{"compound": "Sn₆Si₃C", "space_group": "No. 119", "method": "DFT-PBEsol", "remark": "doubtful", "density of states within about 0.2 eV of the Fermi level [states/eV per atom]": 0.185}
{"compound": "BaNiBi₂", "space_group": "No. 63", "method": "DFT-HSE06", "density of states within about 0.2 eV of the Fermi level [states/eV per atom]": 0.269}
{"compound": "Sr₂Rh₄NiBi₃", "space_group": "No. 115", "method": "DFT-r2SCAN", "density of states within about 0.2 eV of the Fermi level [states/eV per atom]": 0.637, "spin polarisation near the Fermi level [%]": -25.60, "largest spin moment on one atom [μB]": 0.781}
{"compound": "SrNiCuSi", "space_group": "No. 186", "system": "+0.8% uniaxial strain along [11-20]", "method": "DFT-PBEsol", "density of states within about 0.2 eV of the Fermi level [states/eV per atom]": 0.449, "energy relative to the unstrained cell [meV/atom]": 0.499, "uniaxial stress, positive in tension [GPa]": 1.165}
{"compound": "BaScIrO₆", "space_group": "No. 149", "method": "BEEF-vdW", "density of states within about 0.2 eV of the Fermi level [states/eV per atom]": 0.572, "spin polarisation near the Fermi level [%]": 95.10, "largest spin moment on one atom [μB]": 1.027}
{"compound": "HfAg₃", "space_group": "No. 129", "system": "on the lattice of TiAg3", "method": "OFR2", "density of states within about 0.2 eV of the Fermi level [states/eV per atom]": 0.403}
{"compound": "Cu₃In₂", "space_group": "No. 12", "method": "BEEF-vdW", "density of states within about 0.2 eV of the Fermi level [states/eV per atom]": 0.253}
{"compound": "ZrTaSTe₃", "space_group": "No. 156", "method": "rVV10", "density of states within about 0.2 eV of the Fermi level [states/eV per atom]": 0.684, "shear modulus (Hill average) [GPa]": 20.44, "Young's modulus (Hill average) [GPa]": 51.15, "elastic constant C11 [GPa]": 84.45, "elastic constant C12 [GPa]": 21.23, "elastic constant C13 [GPa]": 16.49}